Computed values

[r2SCAN meta-GGA] amorphous InZnO_x (In/Zn = 1/1), O atom (bonded to 3 In and 1 Zn; 3.31 Å from the defect) at an O vacancy with one H 3.4 Å away (charge -1; as H on metal; the missing O was bonded to 3 In and 1 Zn; the metals nearest to the vacant site are Zn at 1.6 Å, In at 1.9 Å, In at 1.9 Å, In at 2.8 Å and In at 3.4 Å) (remark: such values missed their lab check; a learned potential made the glass; it may ionize in a larger cell; metals trap two of the electrons, and in HSE06 such forms are almost never as stable as charge +1; the sign means little, as η is near 1): ¹⁷O C_Q = 2.18 MHz, asymmetry η_Q of the quadrupole coupling tensor = 0.98
[LAK on r²SCAN geometries] amorphous In-Ga-Zn oxide (In:Ga:Zn = 1:4:1), O atom (bonded to 2 In and 2 Ga; 3.84 Å from the defect) at interstitial H (charge +1; as a hydroxyl; nearest metals Ga at 2.3 Å, Zn at 2.3 Å, Ga at 2.4 Å, Ga at 2.5 Å and In at 2.8 Å) (remark: such values missed their lab check; a learned potential made the glass): ¹⁷O C_Q = 2.21 MHz
[LAK on r²SCAN geometries] amorphous indium gallium zinc oxide with an atomic ratio of In:Ga:Zn = 10:1:1, O atom (bonded to 2 In, 1 Ga and 1 Zn; 3.61 Å from the defect) at interstitial H (charge -1; as H on metal; nearest metals Ga at 1.6 Å, In at 2.9 Å, In at 3.1 Å, Zn at 3.2 Å and In at 3.3 Å) (remark: such values missed their lab check; a learned potential made the glass; the structure isn't a minimum in HSE06; usually not the lowest form at this charge): ¹⁷O C_Q = 1.27 MHz
[HSE06 on r²SCAN geometries] amorphous InGaZnO4 cooled from the melt at 3 K/ps, O atom (bonded to 1 Ga and 2 Zn; 3.61 Å from the defect) at an O vacancy holding one H (charge +1; as H on metal; the missing O was bonded to 2 In and 2 Zn; nearest metals Zn at 1.9 Å, In at 2.0 Å, Zn at 2.3 Å, In at 2.4 Å and Ga at 3.4 Å) (remark: such values missed their lab check; a learned potential made the glass): ¹⁷O C_Q = 5.16 MHz
[HSE06 on r²SCAN geometries] amorphous InZnO_x (In/Zn = 1/3), O atom (bonded to 4 Zn at 1.92 to 2.19 Å), non-defective cell, melt-quench realization 6 (remark: such values missed their lab check; a learned potential made the glass): ¹⁷O C_Q = 3.76 MHz
[r2SCAN meta-GGA] amorphous indium gallium zinc oxide with an atomic ratio of In:Ga:Zn = 5:1:6, O atom (bonded to 2 In and 1 Zn at 1.97 to 2.06 Å), non-defective cell, melt-quench realization 7 (remark: such values missed their lab check; a learned potential made the glass): ¹⁷O C_Q = 6.32 MHz, asymmetry η_Q of the quadrupole coupling tensor = 0.27
[r2SCAN meta-GGA] amorphous indium gallium zinc oxide with an atomic ratio of In:Ga:Zn = 2:1:2, O atom (bonded to 2 In and 1 Zn; 3.22 Å from the defect) at an O vacancy (charge +2; the missing O was bonded to 1 In, 1 Ga and 2 Zn; nearest metals Ga at 2.1 Å, Zn at 2.4 Å, In at 2.6 Å, Zn at 2.8 Å and In at 3.1 Å) (remark: such values missed their lab check; a learned potential made the glass; includes a lasting rearrangement of the glass): ¹⁷O C_Q = 3.98 MHz, asymmetry η_Q of the quadrupole coupling tensor = 0.58
[HSE06 on r²SCAN geometries] amorphous indium gallium zinc oxide with an atomic ratio of In:Ga:Zn = 3:2:1, O atom (neighbours Ga at 2.08 Å (which has 4 O), In at 2.09 Å (5 O), In at 2.14 Å (5 O), In at 2.50 Å (6 O); 2.47 Å from the defect) at an O vacancy (charge +2; the missing O was bonded to 1 In, 1 Ga and 1 Zn; nearest metals Ga at 2.2 Å, In at 2.5 Å, Zn at 2.6 Å, In at 3.1 Å and Ga at 3.5 Å) (remark: such values missed their lab check; a learned potential made the glass): ¹⁷O C_Q = 3.95 MHz, asymmetry η_Q of the quadrupole coupling tensor = 0.30